Calculated properties

1. ZrGaSe (P4/nmm): SCAN+rVV10 atomic volume 19.1 Å³ per atom